1. Ca2Pb [Pnma]: GGA-PBE density 4.81 g/cm3, decomposition energy (negative if stable) -78 meV atom⁻¹, atomization energy per atom 2.81 eV/atom, electronic density of states at the Fermi level N(E_F) 0.04 per eV per atom
2. ordered K0.5Na0.5Si4 [#10]: r²SCAN+rVV10 density 1.99 g/cm3, atomization energy per atom 4.03 eV/atom
3. CeNiAl4Ge2 [#166]: r²SCAN density 4.90 g/cm3, decomposition energy (negative if stable) -24 meV atom⁻¹, atomization energy per atom 4.39 eV/atom, electronic density of states at the Fermi level N(E_F) 0.45 per eV per atom
4. Tl2TeI2Cl4 [#87]: r²SCAN density 5.08 g/cm3, decomposition energy (negative if stable) 5 meV atom⁻¹, atomization energy per atom 2.36 eV/atom
5. Mg2Cu4ZnPb [#194]: r²SCAN density 7.74 g/cm3, decomposition energy (negative if stable) 118 meV atom⁻¹, atomization energy per atom 2.92 eV/atom, electronic density of states at the Fermi level N(E_F) 0.21 per eV per atom
6. Ca2Cu2O5 [#63]: r²SCAN density 4.60 g/cm3, decomposition energy (negative if stable) 105 meV atom⁻¹, atomization energy per atom 4.69 eV/atom, electronic density of states at the Fermi level N(E_F) 0.20 per eV per atom
7. Na2InBi [#225]: r²SCAN density 5.59 g/cm3, atomization energy per atom 2.03 eV/atom, electronic density of states at the Fermi level N(E_F) 0.01 per eV per atom
8. GdHgIn6 [#225]: r²SCAN density 8.53 g/cm3, decomposition energy (negative if stable) 48 meV atom⁻¹, atomization energy per atom 2.58 eV/atom, electronic density of states at the Fermi level N(E_F) 0.52 per eV per atom
9. TiNi3 [#139]: r²SCAN density 8.11 g/cm3, decomposition energy (negative if stable) 66 meV atom⁻¹, atomization energy per atom 5.06 eV/atom, electronic density of states at the Fermi level N(E_F) 0.58 per eV per atom
10. Mg3Bi7 [#166]: r²SCAN+rVV10 density 7.80 g/cm3, decomposition energy (negative if stable) 51 meV atom⁻¹, atomization energy per atom 2.43 eV/atom, electronic density of states at the Fermi level N(E_F) 0.14 per eV per atom
11. cubic barium fluoride [#225]: r²SCAN+rVV10 density 4.97 g/cm3, decomposition energy (negative if stable) -835 meV atom⁻¹, atomization energy per atom 5.56 eV/atom; vs experiment: density 4.893 g/cm³ (cubic, 298 K), cohesive energy 5.31 eV per atom (heats of formation)
12. K5As2O4(N3)3 [#1]: r²SCAN+rVV10 density 2.51 g/cm3, decomposition energy (negative if stable) 127 meV atom⁻¹, atomization energy per atom 4.04 eV/atom
13. Pd4Sn7Bi [#160]: r²SCAN density 8.75 g/cm3, decomposition energy (negative if stable) 28 meV atom⁻¹, atomization energy per atom 3.77 eV/atom, electronic density of states at the Fermi level N(E_F) 0.35 per eV per atom
14. FeBe2 [#189]: GGA-PBE density 4.89 g/cm3, decomposition energy (negative if stable) 137 meV atom⁻¹, atomization energy per atom 4.26 eV/atom, electronic density of states at the Fermi level N(E_F) 0.23 per eV per atom; vs experiment: FeBe2 (P63/mmc): density 4.632 g/cm³ (X-ray density)
15. ε-ZrH2 [I4/mmm]: r²SCAN density 5.64 g/cm3, atomization energy per atom 4.09 eV/atom, electronic density of states at the Fermi level N(E_F) 0.18 per eV per atom; vs experiment: density 5.6 g/cm³ (298 K), cohesive energy 4.19 eV per atom
16. CoCrO4 (cobalt chromate) [#82]: GGA-PBE density 2.28 g/cm3, atomization energy per atom 5.08 eV/atom, electronic density of states at the Fermi level N(E_F) 0.20 per eV per atom; vs experiment: CoCrO4 (phase not stated): density 4 g/cm³ (298 K)
17. ThCr2Si2-type SrCo2Si2: GGA-PBE density 5.23 g/cm3, decomposition energy (negative if stable) -1 meV atom⁻¹, atomization energy per atom 4.68 eV/atom, electronic density of states at the Fermi level N(E_F) 0.38 per eV per atom
18. PdTlPb [#64]: r²SCAN density 11.93 g/cm3, decomposition energy (negative if stable) -1 meV atom⁻¹, atomization energy per atom 3.20 eV/atom, electronic density of states at the Fermi level N(E_F) 0.38 per eV per atom
19. NaLiSiF6 [#150]: r²SCAN density 2.87 g/cm3, decomposition energy (negative if stable) 1 meV atom⁻¹, atomization energy per atom 4.76 eV/atom
20. LiHf2AsS3 [#2], treated as non-magnetic: r²SCAN density 5.90 g/cm3, atomization energy per atom 5.25 eV/atom
21. perovskite barium uranate(IV) [#62]: GGA-PBE density 8.13 g/cm3, decomposition energy (negative if stable) 7 meV atom⁻¹, atomization energy per atom 6.55 eV/atom, electronic density of states at the Fermi level N(E_F) 1.07 per eV per atom; vs experiment: BaUO3 (perovskite type): density 8.324 g/cm³ (X-ray cell volume)
22. CsCl-type TiBe: GGA-PBE density 3.75 g/cm3, atomization energy per atom 4.65 eV/atom, electronic density of states at the Fermi level N(E_F) 0.24 per eV per atom
23. CrReO5 [#85]: r²SCAN density 6.11 g/cm3, decomposition energy (negative if stable) 190 meV atom⁻¹, atomization energy per atom 5.37 eV/atom, electronic density of states at the Fermi level N(E_F) 0.10 per eV per atom
24. ZrMn6Sn6 [#191]: r²SCAN density 7.69 g/cm3, decomposition energy (negative if stable) 7 meV atom⁻¹, atomization energy per atom 3.57 eV/atom, electronic density of states at the Fermi level N(E_F) 0.75 per eV per atom
25. Y2Pt2SbAs [P-4m2]: GGA-PBE density 9.13 g/cm3, decomposition energy (negative if stable) 63 meV atom⁻¹, atomization energy per atom 5.35 eV/atom, electronic density of states at the Fermi level N(E_F) 0.009 per eV per atom
26. LaAlCO [P4/nmm]: r²SCAN density 5.31 g/cm3, decomposition energy (negative if stable) 106 meV atom⁻¹, atomization energy per atom 6.12 eV/atom
27. CrCoB2 [Pnma]: GGA-PBE density 6.49 g/cm3, decomposition energy (negative if stable) 169 meV atom⁻¹, atomization energy per atom 5.71 eV/atom, electronic density of states at the Fermi level N(E_F) 0.63 per eV per atom
28. HfNi6Be6 [#12]: r²SCAN density 7.46 g/cm3, decomposition energy (negative if stable) 111 meV atom⁻¹, atomization energy per atom 4.74 eV/atom, electronic density of states at the Fermi level N(E_F) 0.43 per eV per atom
29. LiClO4 [F-43m]: r²SCAN density 1.51 g/cm3, atomization energy per atom 2.98 eV/atom; vs experiment: LiClO4 (Pnma): density 2.429 g/cm³
30. ZrPtSi [Pnma]: r²SCAN density 10.64 g/cm3, atomization energy per atom 6.58 eV/atom, electronic density of states at the Fermi level N(E_F) 0.09 per eV per atom
31. full-Heusler Fe2TiSi: r²SCAN density 6.93 g/cm3, atomization energy per atom 5.20 eV/atom
32. BaThO3 (barium thorate) [#74]: r²SCAN density 7.56 g/cm3, decomposition energy (negative if stable) 15 meV atom⁻¹, atomization energy per atom 6.90 eV/atom; vs experiment: BaThO3 (cubic perovskite, Pm-3m): density 7.63 g/cm³ (theoretical density)